DFT results

- tetragonal ordered In₀.₅Al₀.₅P (P4̄m2, tetragonal), Mo in an interstitial position (Moᵢ): DFT-HSE06 minimum Mo–P interatomic distance in charge state +3 2.64 Å, minimum Mo–Al interatomic distance in charge state +2 2.61 Å, minimum Mo–Al interatomic distance in charge state +1 2.56 Å, minimum Mo–Al interatomic distance in charge state 0 2.54 Å